We ran rVV10 on orthorhombic InCuSe (space group Pma2, no. 28) and found that its density is 5.753 g/cm³, its mean distance to the nearest neighbour is 2.506 Å, its lattice constant a is 7.590 Å, its lattice constant b is 4.099 Å, its lattice constant c is 9.548 Å and its mean distance from the Se site to its first shell of neighbours is 2.377 Å.

When Y6ScInN8 (space group P2/m) (+1% biaxial strain in the (001) plane, other dimensions held) is calculated with optB88-vdW, the electron effective mass is 0.25 m_e.

We ran DFT-PBEsol on monoclinic B3AlP2As2 (space group Cm, no. 8) and found that its volume is 14.6 Å³/atom.

We ran MACE-MPA-0 (machine-learned potential) on monoclinic Pt2IrNiSi4 (space group Pm, no. 6) and found that its lowest optical phonon at the zone centre (negative if imaginary) is 64.82 cm⁻¹.